Calculated properties

CaAs$_2$O$_6$ in P$\bar{3}$1m, #162 was studied in fully quasi-harmonic phonons in HSE06 (with r²SCAN's k-mesh correction), where its HSE06 fully quasi-harmonic mean linear CTE at room temperature equals 6.1 ×10⁻⁶ K⁻¹.
Sr$_6$Mg$_{23}$Cd in Fm$\bar{3}$m, #225 was studied in fully quasi-harmonic phonons in HSE06 (with r²SCAN's k-mesh correction), where its HSE06 fully quasi-harmonic mean linear CTE at room temperature equals 23.0 ×10⁻⁶ K⁻¹.
Within fully quasi-harmonic phonons in HSE06 (with r²SCAN's k-mesh correction), Sr4Dy2NiAl2O11 in C2/m is found to have a HSE06 fully quasi-harmonic mean linear CTE at room temperature of 11.7 ×10⁻⁶ K⁻¹.
Within fully quasi-harmonic phonons in HSE06 (with r²SCAN's k-mesh correction), fluorite-type cobalt disilicide is found to have a HSE06 fully quasi-harmonic mean linear CTE at room temperature of 8.3 ×10⁻⁶ K⁻¹. As measured, it has a linear thermal expansion coefficient of 10.14 10⁻⁶/K.